Computed values

compound & symmetry & system & theory & result \\
\hline
Ge$_{2}$HfO$_{8}$Sn & No. 2 & - & LDA & formation energy -2.49 eV/atom \\
Ge$_{2}$N$_{4}$Sn (0 1 0) & No. 11 & thickness t = 6.4 Å & HSE06@PBE & calculated band gap 1.69 eV \\
CeO$_{6}$Th$_{2}$ & No. 71 & neutral missing Ce atom, 36-site supercell & HSE & calculated widest gap near the Fermi level 2.248 eV; calculated gap between filled and empty levels 0.222 eV; net spin moment of the cell 4 μB; largest spin moment on one atom 0.411 μB \\
AlAs$_{5}$In$_{4}$ & No. 8 & neutral missing In atom (site 2 of 4), 30-site supercell & SCAN & largest spin moment on one atom 0.135 μB \\